crystal & space group & case & theory & calculated direct gap E$_{g}$,dir [eV] \\
\hline
InAl$_{2}$N$_{3}$ & Imm2, No. 44 & ε$_{biax}$ = +2.4% in the (001) plane & revPBE0 & 3.683 \\